ordered Sn0.5Ge2.5C (No. 35)
functional: v2-sregTM
density of states N(E) averaged over approximately E_F ± 0.2 eV: 0.131 states/eV per atom

SiGe4C (P3m1), at 4.5 GPa
functional: GFN1-xTB (tight binding)
density of states N(E) averaged over approximately E_F ± 0.2 eV: 0.114 states/eV per atom